Simulation summary

MACE-MPA-0 (machine-learned potential) predicts that In3BiTe2 (space group I4/mmm) (remark: without LO-TO splitting) has a highest Γ-point phonon frequency of 96 cm⁻¹.
PBEsol gives rhombohedral Hf2V3Rh (space group R-3m) (remark: without LO-TO splitting) a highest Γ-point phonon frequency of 349 cm⁻¹.
rev-vdW-DF2 predicts that WTaS4 (space group P-6m2) (remark: without LO-TO splitting) has a highest Γ-point phonon frequency of 410 cm⁻¹.
r²SCAN predicts that tetragonal EuCo4P3 (space group P4/mmm) (remark: without LO-TO splitting) has a highest Γ-point phonon frequency of 427 cm⁻¹.
PET-OMat-S (machine-learned potential) gives tetragonal MnFeCoNi5 (space group P4/mmm) (remark: without LO-TO splitting) a highest Γ-point phonon frequency of 284 cm⁻¹.
PET-OMat-S (machine-learned potential) predicts that orthorhombic Fe5CoMn6 (space group Immm) (remark: without LO-TO splitting) has a highest Γ-point phonon frequency of 259 cm⁻¹.
PBEsol gives trigonal Ca3Nb2TiO9 (space group P-3m1) (remark: without LO-TO splitting) a highest Γ-point phonon frequency of 792 cm⁻¹.
PBEsol gives tetragonal WAl3 (space group I4/mmm) (remark: without LO-TO splitting) a highest Γ-point phonon frequency of 374 cm⁻¹.